At the PBEsol level, Au substituting for Ag (3-fold site) in Ag2BiO3 (space group Pnn2) (1 in 8) shows a substitutional energy of 0.54 eV.

According to HISS+SOC, In6Ga2Bi (110) (space group C2/m) (8.5-Å-thick slab) (remark: doubtful: it includes the strain energy of another functional's geometry) has a surface energy γ of 0.33 J m⁻².

According to HSE06, Mn substituting for Ni in Ba3NiO4 (space group R-3c) (1 in 4) has a theoretical largest energy gap near the Fermi level of 2.687 eV, a theoretical E_gap (HOMO-LUMO) of 2.687 eV, a total magnetization of the cell of 11 μB and a max. atomic spin moment ms of 3.911 μB.

At the HSE06 level, Al12GeP7As2Sb2 (space group P1) (dopants close together) shows a theoretical E_gap (HOMO-LUMO) of 0.585 eV.

According to HSE06, a neutral Cs interstitial in CsLiCu2Br4 (space group I222) (32-atom cell) has a theoretical largest energy gap near the Fermi level of 3.468 eV and a theoretical E_gap (HOMO-LUMO) of 0.000 eV.

At the N12 level, MgHgTe2 (110) (space group I-42d) (9.1-Å-thick slab) shows a theoretical lowest direct bandgap of 1.489 eV.

At the TM level, a neutral tantalum-site vacancy in Ba3Ta2O7 (space group I4/mmm) (simulation box of 24 atoms) shows a DOS near EF (about ±0.4 eV) of 0.350 states/eV per atom.

According to HSE06, barium at the strontium position (next to 4 Ag and 3 Ga) in Sr2AgGa (space group Amm2) (on 1 of 12 sublattice sites) (remark: doubtful: it includes the strain energy of another functional's geometry) has a substitutional energy of 0.08 eV.

At the PBEsol level, Y2Pd4CuGa3 (space group P-4m2) shows a DOS near EF (about ±0.4 eV) of 0.527 states/eV per atom.

According to PBEsol+D3(BJ), aluminum at the gallium position (site 4 of 6) in Ga6Te3SeS2 (space group Cm) (on 1 of 18 sublattice sites) has a theoretical largest energy gap near the Fermi level of 1.112 eV and a theoretical E_gap (HOMO-LUMO) of 1.112 eV.

At the SCAN+rVV10 level, BaCuAg2In (space group I4mm) (remark: doubtful: it includes the strain energy of another functional's geometry) shows an energy relative to the composition-weighted average of BaAg3In and BaCu3In in their I4mm forms of 11.97 meV/atom.

At the r2SCAN+SOC level, silicon at the indium position (site 5 of 5) in In5AlAs6 (space group Pm) (on 1 of 10 sublattice sites) shows a theoretical E_gap (HOMO-LUMO) of 0.000 eV.

At the HSE06 level, orthorhombic WP (010) (9.7-Å-thick slab) shows a DOS near EF (about ±0.2 eV) of 0.360 states/eV per atom.

At the HSE06 level, tin at the phosphorus position in NiAs-type AlP (on 1 of 18 sublattice sites) shows a DOS near EF (about ±0.4 eV) of 0.140 states/eV per atom.

According to PBEsol+DMFT, TiCl2 (space group Cm) has a largest persistent d-electron local moment in the paramagnet of 0.000 μB and a largest equal-time local magnetic moment of any d shell of 1.548 μB.

According to PBEsol, a neutral oxygen-site vacancy (site 2 of 2) in Mg5NiO6 (space group C2/m) (36-atom host supercell, chemical potentials taken from the elemental phases) has a formation energy of 5.80 eV.

According to r2SCAN, niobium at the titanium position in CaTiSb2 (space group R-3m) (on 1 of 7 sublattice sites) has a unit cell dimension a of 4.086 Å, a c of 21.84 Å, an average distance from the dopant site to its 6 nearest neighbors of 2.850 Å and an atomic volume change ΔΩ/Ω0 of -0.122 %.

At the r2SCAN level, Pb2OClI (space group C2/m) shows a unit cell dimension a of 6.264 Å, a unit-cell edge length b of 13.48 Å and a c of 6.631 Å.

According to HSE06, a neutral cadmium-on-zinc antisite in Cd3ZnS2Se2 (space group Cmm2) (32-atom host supercell, chemical potentials taken from the elemental phases) (remark: doubtful: it includes the strain energy of another functional's geometry) has a formation energy of 0.28 eV.

At the r2SCAN level, Hf3TaMn4 (110) (space group P4/mmm) (6.6-Å-thick slab) (remark: doubtful) shows a vacuum work function of 4.43 eV.

According to HSEsol, CaZn (11-20) (space group R-3m) (8.7-Å-thick slab) has a vacuum work function of 3.24 eV.

According to PBEsol+DMFT, antimony at the tellurium position (next to 1 V and 2 Zr) in Zr3VTe8 (space group R-3m) (on 1 of 16 sublattice sites) has a largest persistent d-electron local moment in the paramagnet of 2.118 μB and a largest equal-time local magnetic moment of any d shell of 2.593 μB.

According to PBEsol, Y2Ir2O7 (space group Fd-3m) has a unit cell dimension a of 10.11 Å, a ρ of 8.669 g/cm3, a mean NN distance of 2.046 Å and a mean bond length at the Y site for 8-fold coordination of 2.370 Å. Experiment gives it a = 10.2 Å (pyrochlore, ceramic, XRD Rietveld refinement).

At the r2SCAN level, the (100) surface of VTe4 (space group P4/mcc) (6.4 Å film) (remark: doubtful: it includes the strain energy of another functional's geometry) shows a surface energy γ of 0.07 J m⁻².

According to PET-OMat-S (machine-learned potential), K2CdGeSeS3 (space group Cm) has a formation energy of -0.84 eV atom⁻¹.

According to HSE06, RbMgCrBr6 (11-20) (space group P312) (13.3-Å-thick slab) has a VBM depth below vacuum of 7.50 eV.

At the PBEsol level, the neutral carbon interstitial in Nb5Mo4Al (space group P4/mmm) (simulation box of 40 atoms) shows a DOS near EF (about ±0.4 eV) of 0.688 states/eV per atom.

At the r2SCAN level, tellurium at the selenium position in La5CSe4 (space group I4) (on 1 of 12 sublattice sites) shows a substitutional energy of 1.13 eV.

According to HSEsol, Pd5AuAl6 (001) (space group P2/m) (6.5-Å-thick slab) has a DOS near EF (about ±0.2 eV) of 0.342 states/eV per atom.

According to r2SCAN+D3(BJ), a sheet of RhTeBr (space group P21/m) (layer number N = 1) has an effective mass of electrons of 0.26 m_0.

At the r2SCAN+D3(BJ) level, HfTaSSe3 (space group Pm) shows a DOS near EF (about ±0.2 eV) of 0.341 states/eV per atom.

According to HSE06, a (100) film of SrPd2InSn (film thickness ~9 Å, plane indexed on the ordered lattice, Ge replacing the outermost Sn atoms) has a DOS near EF (about ±0.2 eV) of 0.486 states/eV per atom.